formula & symmetry & case & theory & remark & result \\
\hline
gas-phase dissociative ionization e⁻ + Al(iBu) → Al⁺ + iBu + 2 e⁻ & - & - & B2GP-PLYP-D3(BJ)//ωB97X-D3(BJ) & not checked against measurements & thermochemical threshold E$_{th}$(0 K) 8.64 eV \\
Si-Si bond cleavage in SiH$_2$(OH)-Si(SiH$_3$)$_3$ (a cluster model of silicon) by OH⁻ in aqueous solution & - & explicit solvation by 3 further H2O, 1 mol dm⁻³ etchant, by an associative mechanism & LC-ωPBE-D3(BJ)/SMD//B3LYP-D4 & this method missed its lab check & Gibbs free energy barrier at 25 °C (largest rise from the reactants or any preceding minimum) 62.9 kJ mol⁻¹; base-10 logarithm of the per-bond Eyring rate in s⁻¹ at 25 °C and an etchant concentration of 1 mol L⁻¹ 1.8 \\
substitutional N on the O site near the a-SiO$_2$/a-InGaZnO$_4$ interface, model 2 & - & 3.5 Å from interface 1 on the amorphous InGaZnO$_4$ side & HSE & one site in one model; this method missed its lab check & (+1/-1) charge transition level above the VBM of amorphous InGaZnO$_4$ 1.24 eV \\
polar o-ZrO$_2$ with 6.25% of the cations replaced by Sc and 1.56% of the O sites left vacant as compensation & - & ε = 0% (biaxial), (111) film, Zr$_{30}$Sc$_2$O$_{63}$ SQS supercell, uniform P reversal, oxygen moving across the cation planes via a Pbcm structure & HSE06 on r²SCAN+rVV10 geometries & - & calculated band gap (at the transition state) 4.77 eV \\
non-crystalline HfO$_2$ with 6.7 F atoms per square nanometre & - & reaction HfCl4* → Hf vacancy + HfCl4(g) at a top Hf atom (originally bonded to 5 F and 1 O), 1.19 nm^2 surface supercell & ωB97M-V//r²SCAN+rVV10 & not checked against measurements; a state may be metastable; one patch of a glass that a learned potential made; the surface is metastable, as it has a lower form & energy cost of releasing the etch product from the surface into the gas phase 4.39 eV \\
an extra Y atom in amorphous TiN & - & relaxed from the largest voids, mean over sites & PBEsol on r²SCAN geometries & not checked against measurements; a learned potential made the glass; the glass settled further at some sites & insertion energy relative to bulk Y -1.51 eV \\
bimolecular gas-phase addition step HCl + OsO$_4$ → OsO$_3$(OH)Cl & - & - & transition-state theory with Eckart tunneling on CCSD(T)//ωB97X-D3(BJ) & not checked against measurements; may be far slower at low pressure; its basis overbinds saddles with such heavy atoms, so the barrier is probably too low & log₁₀ of the second-order rate constant (cm³ molecule⁻¹ s⁻¹) in the infinite-pressure limit at 100 °C -25.4; log₁₀ of the second-order rate constant (cm³ molecule⁻¹ s⁻¹) in the infinite-pressure limit at 200 °C -22.7; log₁₀ of the second-order rate constant (cm³ molecule⁻¹ s⁻¹) in the infinite-pressure limit at 300 °C -20.9; log₁₀ of the second-order rate constant (cm³ molecule⁻¹ s⁻¹) in the infinite-pressure limit at 400 °C -19.6 \\
amorphous Ga-Zn-O with Ga:Zn = 1:5 & - & O atom (bonded to 4 Zn; 3.65 Å from the defect) at interstitial H (charge -1; as a hydroxyl; nearest metals Zn at 2.4 Å, Zn at 2.4 Å, Zn at 2.6 Å, Zn at 2.6 Å and Zn at 2.7 Å) & LAK on r²SCAN geometries & such values missed their lab check; a learned potential made the glass; metals trap two of the electrons, and in HSE06 such forms are almost never as stable as charge +1; includes a lasting rearrangement of the glass; the sign means little, as η is near 1 & ¹⁷O NMR quadrupolar coupling parameter C_Q 2.44 MHz \\
Al(acac)(CH$_3$)$_2$(ads) on Ru(10-11) & - & acac: acetylacetonate & detailed balance with unit sticking on r²SCAN+rVV10//rev-vdW-DF2 & the same calculation in rev-vdW-DF2 missed its lab check on binding energies & log10 k$_{des}$(200 °C) in s⁻¹ -17.5; log10 k$_{des}$(300 °C) in s⁻¹ -10.7; log10 k$_{des}$(400 °C) in s⁻¹ -6.0 \\
bare amorphous InGaZnO$_4$ substrate & - & N atom (bonded to 2 C and In, and to In of the surface) of intact adsorbed In(NMe2)3, at a coverage of 0.86/nm² & r²SCAN ΔSCF on r²SCAN+rVV10 geometries & its lab check passed, but had no case like this; one small patch, and a learned potential made the glass & N 1s XPS peak position on a binding-energy scale zeroed at the adsorbate-free surface's vacuum level and calibrated with one measured line 404.12 eV \\
thermal ALD of Rh on Rh(211) from Rh(acac)(CO)2, then Al(CH3)3 & - & doses: 10 Pa for 2 s then 100 Pa for 10 s, with 5 s purges, acac: acetylacetonate & a mean-field microkinetic model on RPBE//rev-vdW-DF2 (worse than guessing on published processes) & this model missed its lab check; every site acts as a step edge in the model; the precursor already loosens a ligand as it lands; the model has no sink for the precursor's carbon, so any that stays limits growth; saturation is unsure, as dense layers rebuild the surface; no growth of Rh, with solid RhAl favoured; that may be false, as this functional puts deposition too far uphill; not yet steady & net growth per cycle of rhodium at a deposition temperature of 400 °C 0.00 atoms/nm² \\
gas-phase dissociative electron attachment e⁻ + Si(vinyl)Cl2 → Si(vinyl)Cl⁻ + Cl & - & - & B2GP-PLYP-D3(BJ)//ωB97X-D3(BJ) & not checked against measurements & thermochemical threshold E$_{th}$(0 K) 2.17 eV \\
O vacancy with added 2 F near the interface of HfO2 on Si(001) & - & 0.3 Å into the amorphous HfO2 from interface 1, the upper (001) face of Si against HfO2 & HISS & one site in one model; shallow levels aren't counted & Fermi-level-independent charge state within the band gap of Si 0.00 e \\
Si$_2$Ta & P6$_2$22, no. 180 & tantalum antisite on the silicon site ($\mathrm{Ta_{Si}}$) & PBEsol + defect scattering theory & not checked against measurements & orientationally averaged specific residual resistivity (dilute limit) 55.2 μΩ cm per at.% \\
Mo(110) (clean surface) & - & surface Mo atom (bonded to 10 Mo, and to 2 C of the adsorbate; 0.1 Å above the adsorbate-free surface's top heavy atom) beside reacted PhSH (split into C6H5S (on Mo) and H (on Mo)), at a coverage of 0.89/nm² & PBEsol ΔSCF on r²SCAN+rVV10 geometries & its lab check passed, but had no case like this; other products may be lower & Mo 3d5/2 XPS peak position on a Fermi-referenced binding-energy scale calibrated with one measured line 227.80 eV; Mo 3d5/2 core-level shift with respect to the substrate line -0.10 eV \\
gaseous Ti(OEt)4⁻ & - & doublet, anion of: tetraethoxotitanium & ωB97X-D3(BJ) & - & zero-point vibrational energy (ZPVE) 7.601 eV \\